Computed values

Ba2PbF6 (Immm) by HSE => E_form -3.5 eV per atom